First-principles data

When Ti₂Ir₂Au (P4/mbm, no. 127) is calculated with r2SCAN, the ωp is 4.02 eV, the root mean square (RMS) electron velocity on the Fermi surface is 4.43 ×10⁵ m/s, the λ × ρ0 is 14.3 ×10⁻¹⁶ Ω m², the min. plasma freq. is 3.76 eV, the largest principal plasma frequency is 4.14 eV and the product of bulk resistivity and mean free path (ρ0λ) along the optimal axis is 14.3 ×10⁻¹⁶ Ω m².
When eta-carbide-type Mo₃Fe₃N is calculated with r2SCAN (remark: metallic, and in good metals electrons carry most of the heat), the Pugh's ductility index (B/G) is 1.99, the P-wave velocity VP is 6.50 km/s, the transverse sound velocity is 3.57 km/s, the Debye-averaged speed of sound is 3.98 km/s, the Debye temperature is 512 K and the lower limit of lattice thermal conductivity is 1.4 W/m-K.